monoclinic zirconia (No. 14), nitrogen-carbon pair (N_O–C_O), charge 0, spin 1/2, on the O site with 4 Zr at a mean 2.21 Å and the O site with 3 Zr at a mean 2.09 Å, about C1 symmetry, nucleus: Zr with 5 O at 2.03 to 2.46 Å, 1 C at 2.13 Å and 1 N at 2.15 Å, 2.15 Å from the atom with the most spin / DD-PBE0 on HSE06 geometries (remark: this charge is never the stable one) / C_Q(⁹¹Zr) -56.9 MHz / net spin within the atom's Voronoi cell 0.014 electrons